Calculated properties

crystal; system; method; remark; result
H/Si(110) (initially one H atop each surface Si) with 0.8 × 10¹⁴ cm⁻² of added HCl; recoil ejection of SiCl from the surface, SiCl group with 3 Si–Si bonds to the solid and its Si at 2.59 Å below the outermost atom, launched as a whole along the outward normal, 1.25 nm² surface cell, T = 0 K; PBEsol on r²SCAN geometries; the same calculation in r2SCAN missed its lab check on differences between elements' cohesive energies; frozen-atom removal energy (to take neutral SiCl far away with every atom frozen) 6.62 eV
HfO2(-111) (monoclinic phase), bare surface modified by O → S exchange at 0.8 nm⁻²; recoil ejection of S from the surface, outermost S atom with 3 S-Hf bonds to the surface, recoil along the outward surface normal, 1.31 nm² cell, 0 K; RPBE on r²SCAN geometries; not checked against measurements; frozen-atom removal energy (to take neutral S far away with every atom frozen) 7.16 eV